* LiBr (100) on top of SiGe (110): r2SCAN+rVV10 with HSE06 band edges valence band offset of LiBr with respect to SiGe -3.10 eV, conduction band offset of LiBr with respect to SiGe 2.02 eV
* Li₂Se (111) on top of cubic CdS (111)B, fit 3: r2SCAN+rVV10 with HSE06 band edges valence band offset of Li₂Se with respect to CdS 0.0640 eV, conduction band offset of Li₂Se with respect to CdS 1.63 eV
* Fm-3m KF(100) on P4/nmm LaOCl(001): r2SCAN+rVV10 with HSE06 band edges valence band offset of KF with respect to LaOCl -0.0119 eV, conduction band offset of KF with respect to LaOCl 2.79 eV
* 4H SiC (112̄0) on top of hexagonal GaN (112̄0), fit 2: r2SCAN+rVV10 with HSE06 band edges valence band offset of SiC with respect to GaN 0.698 eV, conduction band offset of SiC with respect to GaN 0.640 eV
* monoclinic Ga₂O₃ (100) on top of PtGeSe (010): r2SCAN+rVV10 with HSE06 band edges valence band offset of Ga₂O₃ with respect to PtGeSe -1.79 eV, conduction band offset of Ga₂O₃ with respect to PtGeSe 1.48 eV
* RbF (100) on top of tetragonal HfO₂ (001): r2SCAN+rVV10 with HSE06 band edges valence band offset of RbF with respect to HfO₂ 1.39 eV, conduction band offset of RbF with respect to HfO₂ 2.83 eV
* BaO (100) on top of rhombohedral BaTiO₃ (112̄0): r2SCAN+rVV10 with HSE06 band edges valence band offset of BaO with respect to BaTiO₃ 1.75 eV, conduction band offset of BaO with respect to BaTiO₃ 1.31 eV
* NaBr (100) on top of AlGaAs₂ (100) [zincblende (110)]: r2SCAN+rVV10 with HSE06 band edges valence band offset of NaBr with respect to AlGaAs₂ -2.35 eV, conduction band offset of NaBr with respect to AlGaAs₂ 1.24 eV
* F-43m InP(110) on Pca21 ZrO2(110): r2SCAN+rVV10 with HSE06 band edges valence band offset of InP with respect to ZrO₂ 2.54 eV, conduction band offset of InP with respect to ZrO₂ -1.58 eV
* AlAs (110) on top of PbZrO₃ (001): r2SCAN+rVV10 with HSE06 band edges valence band offset of AlAs with respect to PbZrO₃ 2.40 eV, conduction band offset of AlAs with respect to PbZrO₃ 0.850 eV
* LaGaO₃ (110) on top of BiGaO₃ (010): r2SCAN+rVV10 with HSE06 band edges valence band offset of LaGaO₃ with respect to BiGaO₃ -0.851 eV, conduction band offset of LaGaO₃ with respect to BiGaO₃ 1.71 eV
* LiF (100) on top of Nd₂O₃ (0001): r2SCAN+rVV10 with HSE06 band edges (remark: 4f levels left out) valence band offset of LiF with respect to Nd₂O₃ -3.08 eV, conduction band offset of LiF with respect to Nd₂O₃ 3.49 eV